Computed values

crystal; theory; remark; bromine–hydrogen distance across the broken bond in the product [Å]; Br–H Mayer bond order in the product (broken bond); newly formed Cu–Br bond distance in the product [Å]; product Mayer bond order for the newly created Cu–Br bond; newly formed Cu–H bond distance in the product [Å]; product Mayer bond order for the newly created Cu–H bond
the gas-phase oxidative addition CuCl + HBr → CuHBrCl; ωB97X-D3(BJ); "a species has a lower, rearranged form; a species is a high-lying triplet, not what would really form"; 3.18; 0.03; 2.37; 0.60; 1.49; 0.88